{"compound": "bare AlN(10-10) surface", "system": "I atom (bonded to Al of the surface) of reacted SiH2I2 (split into H2ISi (on Al and N) and I (on Al)), coverage 1.08 per nm²", "method": "r²SCAN ΔSCF on r²SCAN+rVV10 geometries", "remark": "its lab check passed, but had no case like this; other products may be lower", "binding energy E_b of the iodine 3d5/2 level with respect to the vacuum level of the surface without adsorbates (calibrated to one measured line) [eV]": 624.52}
{"compound": "fluorinated wurtzite ZnO(10-10) (F coverage 11.9 nm⁻²)", "system": "I atom (bonded to 2 Zn of the surface) of reacted SiH2I2 (split into FH2ISi (with F from the slab, with no bond to the surface) and I (on Zn)), coverage 0.75 per nm²", "method": "r²SCAN ΔSCF on r²SCAN+rVV10 geometries", "remark": "its lab check passed, but had no case like this; the surface is metastable, as it has a lower form; other products may be lower", "binding energy E_b of the iodine 3d5/2 level with respect to the vacuum level of the surface without adsorbates (calibrated to one measured line) [eV]": 626.55}
{"compound": "adsorbate-free Co (0001) facet", "system": "I atom (bonded to 3 Co of the surface; one of 4 alike) of reacted SiI4 (split into Si (on Co) and 4 × I (on Co)), coverage 1.19 per nm²", "method": "RPBE ΔSCF on r²SCAN+rVV10 geometries", "remark": "its lab check passed, but had no case like this; other products may be lower", "binding energy of the I 3d5/2 photoemission line (zero at the Fermi level, calibrated using one measured line) [eV]": 619.53}